DFT results

Y2Ni2Sn, film, in (100) orientation,, approximately 7 Å thick, indexed in the ordered unit cell, with Pt on the outermost Ni sites / r²SCAN / DOS within ~0.2 eV of E_F: 0.559 states/eV per atom